Relaxed structures from a DFT study of C on Sb's site at the Sb core of the 30° Shockley partial in AlSb (F-43m)

They can include metastable forms and reference structures, such as a clean host or a free molecule. Learned potentials proposed many of the starting structures, and made any amorphous part.

The defect in the dipole's cell (Al288CSb287, charge -3), relaxed in r2SCAN:
576
Lattice="23.3494 -21.4254 1.0394 22.1577 21.4254 -0.9375 0 0 17.4789" pbc="T T T"
Sb 13.618 10.225 -0.401
Al 16.157 11.113 -0.264
Al 31.307 11.174 -0.33
Sb 18.73 6.668 -0.213
Sb 26.311 6.669 -0.179
Al 21.254 7.553 -0.176
Al 28.826 7.567 -0.237
Sb 21.237 10.231 -0.19
Sb 28.803 10.239 -0.241
Al 23.763 11.125 -0.184
Sb 16.187 13.799 -0.233
Al 18.726 14.689 -0.153
Al 26.3 14.703 -0.18
Al 18.778 3.988 -0.142
Al 26.375 3.994 -0.12
Sb 23.776 13.801 -0.145
Sb 18.793 17.367 -0.059
Sb 26.346 17.375 -0.1
Al 21.333 18.276 -0.029
Al 14.144 -3.116 0.233
Al 29.268 -3.125 0.255
Sb 31.919 -7.579 0.425
Sb 34.467 -3.916 0.419
Al 11.682 -6.736 0.474
Al 34.449 -6.625 0.526
Sb 11.674 -4.094 0.455
Sb 9.155 -7.598 0.641
Al 6.708 -3.125 0.772
Al 37.03 -3.07 0.914
Sb 6.822 -0.445 0.914
Al 4.341 0.452 1.014
Sb 44.871 -0.466 1.188
Al 42.384 0.45 1.246
Sb 4.647 3.119 1.319
Sb 37.196 -0.407 1.373
Al 7.244 3.936 1.401
Sb 7.268 6.636 1.493
Al 37.58 4.086 1.623
Sb 37.622 6.748 1.666
Al 9.828 7.479 1.678
Sb 10.295 -0.607 1.808
Sb 12.453 3.026 1.835
Sb 35.072 3.262 1.812
Al 32.587 7.638 1.805
Sb 32.571 10.297 1.832
Al 12.352 11.148 1.761
Al 14.966 3.969 1.949
Sb 14.916 6.658 1.868
Sb 30.095 6.685 1.94
Sb 17.436 10.235 1.936
Al 30.153 4.008 2.004
Sb 22.528 6.667 2.018
Al 17.446 7.552 1.959
Al 25.047 7.557 2.008
Sb 25.022 10.231 1.998
Al 19.969 11.123 1.994
Al 27.541 11.128 1.954
Sb 19.991 13.803 2.033
Sb 27.541 13.797 1.99
Sb 32.738 -0.456 2.121
Sb 20.069 3.107 2.065
Sb 27.647 3.106 2.069
Al 22.586 3.991 2.08
Al 22.522 14.699 2.051
Sb 22.583 17.376 2.142
Al 25.117 18.284 2.113
Sb 25.274 -0.461 2.213
Al 12.692 0.36 2.161
Al 20.202 0.434 2.224
Al 27.79 0.43 2.178
Sb 17.7 -0.451 2.259
Sb 20.4 -18.293 2.402
Al 22.928 -17.394 2.368
Sb 22.998 -14.716 2.448
Al 22.985 -6.687 2.449
Sb 22.921 -4.014 2.373
Al 17.856 -3.12 2.391
Al 25.44 -3.132 2.38
Al 17.972 -13.782 2.505
Al 25.532 -13.83 2.462
Sb 25.553 -11.151 2.488
Sb 17.969 -11.108 2.524
Al 28.09 -10.274 2.538
Al 20.494 -10.242 2.486
Sb 20.465 -7.571 2.465
Sb 28.077 -7.593 2.505
Al 15.412 -6.666 2.529
Sb 15.352 -4.002 2.46
Sb 30.567 -4.023 2.482
Al 33.091 -3.082 2.534
Al 30.613 -6.705 2.586
Al 10.398 -3.11 2.612
Al 35.052 0.72 2.62
Sb 33.183 -11.23 2.682
Al 12.931 -10.237 2.662
Sb 12.906 -7.573 2.681
Sb 35.721 -7.572 2.743
Al 7.895 -6.722 2.845
Sb 7.919 -4.071 2.917
Al 38.27 -6.712 2.982
Sb 38.329 -4.029 3.074
Al 8.238 0.395 3.109
Al 40.894 -3.149 3.177
Sb 3.119 -0.458 3.217
Al 0.622 0.448 3.293
Sb 41.148 -0.478 3.415
Al 38.653 0.397 3.515
Sb 8.514 3.053 3.609
Sb 38.806 3.1 3.754
Sb 11.09 6.582 3.919
Al 36.361 7.646 3.862
Al 11.095 3.869 3.958
Al 33.866 4.188 4.006
Sb 33.828 6.828 3.997
Al 13.618 7.527 4.032
Sb 13.62 10.23 3.974
Al 31.315 11.164 4.04
Al 28.832 7.576 4.131
Sb 28.804 10.247 4.13
Al 16.157 11.125 4.111
Sb 16.183 13.813 4.142
Sb 16.257 3.099 4.182
Sb 31.423 3.11 4.176
Al 18.78 3.987 4.235
Al 26.377 3.995 4.25
Sb 18.726 6.666 4.161
Sb 26.32 6.671 4.191
Al 21.252 7.553 4.196
Sb 21.237 10.231 4.181
Al 23.763 11.126 4.188
Sb 23.779 13.802 4.226
Al 18.726 14.695 4.222
Al 26.303 14.703 4.194
Al 31.508 0.411 4.327
Sb 23.866 3.103 4.276
Sb 18.79 17.374 4.323
Sb 26.355 17.376 4.277
Al 21.334 18.28 4.345
Sb 21.499 -0.454 4.416
Sb 29.006 -0.465 4.409
Al 16.39 0.427 4.428
Al 24.007 0.429 4.396
Sb 24.186 -18.296 4.538
Al 21.641 -3.125 4.548
Sb 13.88 -0.453 4.5
Al 19.148 -17.388 4.603
Al 26.738 -17.407 4.553
Sb 26.802 -14.725 4.642
Al 21.738 -13.822 4.64
Sb 24.258 -7.582 4.644
Al 19.196 -6.681 4.65
Sb 19.133 -4.012 4.579
Sb 26.728 -4.027 4.588
Al 14.079 -3.113 4.647
Al 29.253 -3.129 4.629
Sb 19.212 -14.704 4.676
Al 29.354 -13.861 4.709
Sb 29.374 -11.169 4.73
Sb 21.752 -11.145 4.668
Al 24.279 -10.259 4.668
Al 16.713 -10.225 4.727
Sb 16.68 -7.559 4.711
Al 26.788 -6.703 4.673
Sb 14.201 -11.12 4.825
Al 31.922 -10.297 4.849
Sb 31.927 -7.59 4.792
Sb 34.484 -3.918 4.783
Al 11.634 -6.641 4.868
Al 34.456 -6.629 4.892
Sb 11.573 -3.967 4.865
Sb 9.144 -7.6 5.016
Al 6.726 -3.145 5.146
Al 35.107 0.721 5.236
Al 37.068 -3.106 5.263
Sb 6.93 -0.472 5.29
Al 4.439 0.445 5.394
Sb 44.856 -0.461 5.569
Al 42.351 0.447 5.644
Sb 37.419 -0.476 5.721
Sb 4.655 3.121 5.694
Al 7.229 3.981 5.78
Sb 7.263 6.668 5.87
Al 37.606 4.088 5.953
Sb 37.63 6.75 6.015
Sb 35.114 3.239 6.134
Al 9.825 7.491 6.087
Al 12.352 11.151 6.136
Sb 12.418 3.011 6.228
Sb 14.905 6.642 6.248
Al 32.581 7.645 6.21
Sb 32.569 10.301 6.218
Al 14.943 3.948 6.345
Al 30.143 4.012 6.343
Sb 30.09 6.688 6.31
Al 17.435 7.543 6.332
Sb 17.433 10.227 6.305
Al 27.541 11.128 6.328
Sb 20.07 3.104 6.44
Sb 27.64 3.105 6.441
Sb 22.528 6.665 6.388
Al 25.047 7.556 6.376
Sb 25.022 10.23 6.369
Al 19.966 11.118 6.364
Sb 19.993 13.797 6.401
Sb 27.542 13.797 6.369
Al 22.524 14.697 6.421
Sb 32.95 -0.396 6.469
Al 22.587 3.989 6.453
Sb 22.59 17.374 6.51
Al 25.124 18.285 6.487
Sb 17.708 -0.456 6.615
Sb 25.249 -0.466 6.614
Al 20.21 0.431 6.588
Al 27.752 0.429 6.582
Al 22.928 -17.398 6.735
Sb 22.919 -4.016 6.748
Sb 20.395 -18.294 6.77
Sb 22.999 -14.719 6.815
Al 25.534 -13.831 6.827
Sb 20.463 -7.571 6.838
Al 22.983 -6.689 6.822
Sb 15.35 -4.01 6.832
Sb 30.591 -4.001 6.842
Al 17.853 -3.123 6.754
Al 25.437 -3.136 6.753
Al 12.611 0.364 6.782
Al 17.977 -13.778 6.877
Sb 17.97 -11.105 6.912
Sb 25.556 -11.15 6.853
Al 28.095 -10.27 6.902
Al 20.494 -10.241 6.856
Sb 28.087 -7.585 6.869
Al 15.412 -6.672 6.904
Al 30.625 -6.69 6.946
Al 33.121 -3.047 6.888
Al 12.929 -10.239 7.018
Sb 12.904 -7.577 7.022
Sb 33.182 -11.221 7.068
Sb 35.718 -7.57 7.117
Al 7.896 -6.72 7.227
Al 10.409 -3.107 7.163
Sb 7.92 -4.066 7.313
Al 38.265 -6.707 7.364
Sb 38.312 -4.022 7.47
Al 8.149 0.421 7.534
Al 40.875 -3.137 7.555
Sb 3.157 -0.456 7.575
Al 0.658 0.447 7.644
Sb 41.061 -0.457 7.818
Sb 10.485 -0.609 7.974
Al 38.555 0.476 7.962
Sb 8.489 3.076 7.979
Sb 38.788 3.153 8.134
Al 36.369 7.619 8.219
Al 33.865 4.064 8.349
Sb 11.087 6.534 8.314
Sb 13.615 10.22 8.345
Al 11.107 3.791 8.398
Sb 33.855 6.736 8.355
Al 13.602 7.513 8.409
Al 31.304 11.167 8.414
Sb 31.389 3.134 8.535
Sb 18.723 6.662 8.531
Al 28.825 7.563 8.504
Sb 28.8 10.235 8.502
Al 16.154 11.109 8.482
Sb 16.187 13.797 8.509
Al 31.597 0.469 8.615
Sb 16.254 3.072 8.566
Al 18.765 3.981 8.605
Al 26.375 3.992 8.623
Sb 26.31 6.667 8.564
Al 21.249 7.55 8.566
Sb 21.235 10.229 8.553
Al 23.761 11.124 8.559
Sb 23.776 13.801 8.6
Al 18.727 14.688 8.587
Al 26.3 14.704 8.569
Sb 29.089 -0.458 8.744
Sb 23.862 3.098 8.65
Sb 18.795 17.367 8.68
Sb 26.348 17.378 8.658
Al 21.337 18.276 8.708
Sb 21.45 -0.456 8.815
Al 16.486 0.394 8.839
Al 23.965 0.424 8.785
Sb 24.187 -18.296 8.907
Al 26.734 -17.405 8.922
Sb 19.129 -4.013 8.945
Al 21.634 -3.125 8.919
Al 19.151 -17.388 8.975
Sb 19.216 -14.707 9.045
Sb 26.798 -14.723 9.011
Al 21.741 -13.822 9.008
Sb 21.757 -11.144 9.036
Al 24.285 -10.259 9.035
Sb 24.267 -7.582 9.01
Al 19.189 -6.679 9.021
Al 26.797 -6.702 9.04
Sb 26.74 -4.023 8.955
Al 29.268 -3.127 8.991
Sb 14.002 -0.473 9.04
Al 29.345 -13.848 9.085
Sb 29.369 -11.159 9.103
Al 16.702 -10.205 9.108
Sb 16.662 -7.525 9.11
Al 14.131 -3.133 9.053
Sb 14.203 -11.142 9.177
Al 31.913 -10.276 9.219
Sb 31.919 -7.574 9.162
Sb 34.467 -3.914 9.156
Al 11.68 -6.754 9.264
Al 34.45 -6.622 9.264
Sb 11.66 -4.118 9.278
Sb 9.149 -7.608 9.391
Al 6.715 -3.13 9.528
Al 37.03 -3.068 9.651
Sb 6.853 -0.449 9.716
Al 4.372 0.45 9.816
Sb 44.887 -0.466 9.911
Al 42.395 0.449 9.974
Sb 37.194 -0.405 10.107
Sb 4.635 3.127 10.073
Al 7.209 3.989 10.148
Sb 7.254 6.676 10.245
Al 37.581 4.085 10.356
Sb 37.622 6.748 10.394
Al 9.813 7.515 10.439
Sb 35.073 3.262 10.549
Al 32.588 7.633 10.546
Al 12.35 11.157 10.5
Sb 14.897 6.619 10.612
Sb 32.578 10.291 10.571
Sb 12.46 2.817 10.651
Al 14.909 3.919 10.722
Al 30.155 4.005 10.745
Sb 30.097 6.682 10.68
Al 17.424 7.524 10.703
Al 25.041 7.551 10.75
Sb 17.427 10.214 10.678
Sb 25.018 10.224 10.74
Al 19.958 11.11 10.735
Al 27.538 11.119 10.698
Sb 27.538 13.786 10.739
Sb 20.061 3.095 10.807
Sb 27.65 3.104 10.81
Al 22.578 3.983 10.823
Sb 22.521 6.658 10.758
Sb 19.983 13.792 10.774
Al 22.513 14.692 10.793
Sb 32.738 -0.455 10.858
Al 27.799 0.429 10.92
Sb 22.57 17.37 10.885
Al 25.101 18.281 10.861
Sb 25.288 -0.464 10.96
Al 20.168 0.426 11.007
Sb 20.403 -18.294 11.137
Al 22.93 -17.396 11.104
Sb 22.925 -4.018 11.112
Al 17.862 -3.111 11.121
Al 25.444 -3.136 11.12
Sb 17.659 -0.452 11.092
Sb 22.999 -14.717 11.184
Al 17.974 -13.791 11.244
Al 25.532 -13.831 11.198
Sb 25.553 -11.152 11.225
Al 20.496 -10.242 11.223
Sb 20.469 -7.571 11.203
Sb 28.077 -7.593 11.244
Al 22.99 -6.69 11.187
Sb 30.566 -4.02 11.22
Sb 17.975 -11.119 11.27
Al 28.09 -10.275 11.279
Al 30.612 -6.701 11.323
Al 15.408 -6.606 11.318
Sb 15.344 -3.917 11.293
Al 33.092 -3.081 11.272
Sb 33.176 -11.203 11.43
Al 12.956 -10.297 11.391
Sb 12.959 -7.653 11.401
Al 35.053 0.721 11.357
Sb 35.72 -7.566 11.481
Al 10.435 -3.298 11.532
Al 7.894 -6.742 11.599
Al 13.057 0.126 11.588
Al 38.269 -6.709 11.721
Sb 7.902 -4.091 11.684
Sb 38.327 -4.027 11.812
Al 40.892 -3.147 11.912
Al 8.101 0.451 11.943
Sb 3.085 -0.46 11.971
Al 0.597 0.451 12.033
Sb 10.496 -0.692 12.132
Sb 41.146 -0.475 12.141
Al 38.651 0.401 12.247
Sb 8.511 3.094 12.336
Sb 38.803 3.104 12.492
Al 36.371 7.624 12.602
Al 11.135 3.863 12.681
Al 33.868 4.186 12.746
Sb 11.086 6.58 12.652
Sb 33.832 6.825 12.737
Sb 13.617 10.232 12.71
Al 13.611 7.53 12.764
Al 16.154 11.122 12.848
Al 31.334 11.179 12.78
Sb 16.195 2.947 12.912
Sb 31.425 3.108 12.916
Sb 18.694 6.601 12.897
Sb 26.324 6.673 12.93
Al 21.222 7.517 12.934
Al 28.839 7.581 12.87
Sb 21.221 10.203 12.92
Sb 28.82 10.254 12.869
Al 23.748 11.109 12.927
Sb 16.179 13.81 12.881
Al 26.291 14.692 12.936
Sb 23.87 3.103 13.014
Al 18.716 3.901 12.968
Al 26.38 3.997 12.989
Sb 23.767 13.788 12.966
Al 18.719 14.692 12.961
Sb 26.336 17.367 13.019
Al 24.017 0.43 13.137
Al 31.514 0.41 13.068
Sb 18.778 17.372 13.062
Al 21.318 18.278 13.083
C 14.099 -0.515 13.228
Sb 21.515 -0.46 13.158
Sb 29.015 -0.466 13.15
Al 15.972 0.204 13.16
Sb 24.174 -18.294 13.284
Al 19.148 -17.393 13.339
Al 26.723 -17.4 13.301
Sb 19.137 -4.007 13.319
Sb 26.73 -4.029 13.329
Al 21.643 -3.131 13.288
Sb 19.214 -14.712 13.414
Sb 26.792 -14.719 13.386
Al 21.738 -13.822 13.377
Sb 21.753 -11.145 13.406
Al 24.281 -10.26 13.407
Sb 24.261 -7.584 13.383
Al 19.208 -6.672 13.39
Al 26.79 -6.705 13.414
Al 29.255 -3.13 13.37
Al 14.144 -2.554 13.351
Al 29.344 -13.856 13.468
Sb 29.369 -11.164 13.479
Al 16.718 -10.227 13.467
Sb 16.696 -7.559 13.453
Sb 31.922 -7.576 13.533
Sb 34.484 -3.914 13.522
Sb 14.217 -11.149 13.567
Al 31.913 -10.278 13.593
Al 11.755 -6.75 13.6
Al 34.455 -6.624 13.632
Sb 11.855 -4.108 13.593
Sb 9.198 -7.578 13.754
Al 6.697 -3.135 13.89
Al 37.068 -3.103 14.001
Al 35.11 0.72 13.974
Sb 6.819 -0.455 14.103
Al 4.346 0.458 14.171
Sb 44.823 -0.462 14.302
Al 42.327 0.448 14.379
Sb 4.64 3.127 14.44
Sb 37.424 -0.473 14.458
Al 7.231 3.953 14.529
Sb 7.263 6.648 14.62
Al 37.606 4.087 14.697
Sb 37.631 6.748 14.767
Al 9.82 7.5 14.808
Al 13.116 0.183 14.853
Sb 12.491 2.896 14.875
Sb 35.115 3.238 14.874
Al 32.583 7.645 14.949
Al 12.349 11.153 14.871
Al 14.951 3.957 15.037
Sb 14.91 6.646 14.972
Sb 30.092 6.688 15.05
Sb 17.433 10.222 15.04
Sb 32.578 10.301 14.958
Sb 10.566 -0.692 15.077
Al 30.145 4.012 15.083
Sb 22.523 6.659 15.123
Al 17.439 7.537 15.063
Al 25.044 7.553 15.112
Sb 25.022 10.227 15.105
Al 19.963 11.112 15.101
Al 27.542 11.125 15.062
Sb 19.986 13.791 15.138
Sb 27.547 13.793 15.1
Sb 32.955 -0.395 15.212
Sb 20.062 3.096 15.169
Sb 27.643 3.106 15.18
Al 22.581 3.983 15.185
Al 22.515 14.69 15.159
Sb 22.57 17.366 15.247
Al 25.097 18.277 15.223
Sb 17.648 -0.458 15.262
Sb 25.261 -0.467 15.349
Al 20.161 0.424 15.283
Al 27.761 0.431 15.322
Sb 20.386 -18.295 15.512
Al 22.917 -17.394 15.478
Sb 22.921 -4.019 15.489
Sb 15.335 -3.915 15.464
Al 17.857 -3.11 15.501
Al 25.438 -3.137 15.494
Sb 22.993 -14.715 15.556
Al 17.98 -13.788 15.614
Al 25.527 -13.826 15.571
Sb 17.977 -11.117 15.644
Sb 25.554 -11.146 15.596
Al 20.497 -10.241 15.596
Sb 20.468 -7.571 15.578
Sb 28.086 -7.583 15.614
Al 22.988 -6.691 15.563
Al 15.409 -6.602 15.598
Sb 30.591 -3.998 15.586
Al 33.122 -3.047 15.63
Al 28.092 -10.267 15.65
Al 30.623 -6.686 15.691
Al 10.464 -3.284 15.71
Sb 33.177 -11.215 15.801
Al 12.955 -10.285 15.769
Sb 12.958 -7.638 15.781
Sb 35.716 -7.568 15.855
Al 7.904 -6.723 15.951
Sb 7.925 -4.068 16.033
Al 38.263 -6.706 16.102
Sb 38.309 -4.021 16.21
Al 40.871 -3.137 16.296
Sb 3.065 -0.465 16.315
Al 8.307 0.352 16.261
Al 0.593 0.457 16.384
Sb 41.056 -0.457 16.563
Al 38.551 0.475 16.706
Sb 8.55 3.019 16.702
Sb 38.785 3.152 16.879
Al 11.152 3.787 17.016
Sb 11.107 6.527 17.001
Al 36.37 7.622 16.975
Al 33.866 4.065 17.09
Sb 33.856 6.736 17.096
Al 13.615 7.521 17.132
Sb 16.266 3.088 17.271
Sb 31.39 3.135 17.275
Sb 13.997 -0.463 17.416
Al 31.599 0.47 17.357
Sb 23.861 3.1 17.384
Sb 21.444 -0.455 17.506
Sb 29.091 -0.456 17.487
Al 16.481 0.407 17.49
Al 23.961 0.425 17.505
Sb 24.177 -18.291 17.648
Al 19.147 -17.388 17.719
Al 26.727 -17.398 17.667
Sb 19.127 -4.012 17.689
Sb 26.739 -4.021 17.697
Al 21.632 -3.123 17.657
Sb 19.214 -14.707 17.788
Sb 26.794 -14.719 17.753
Al 29.347 -13.859 17.83
Al 21.738 -13.82 17.751
Sb 29.37 -11.167 17.845
Sb 21.756 -11.143 17.778
Al 24.283 -10.258 17.779
Al 16.703 -10.206 17.826
Sb 24.267 -7.581 17.754
Sb 16.663 -7.527 17.795
Al 19.19 -6.679 17.76
Al 26.796 -6.698 17.782
Sb 14.203 -11.139 17.95
Al 31.913 -10.282 17.96
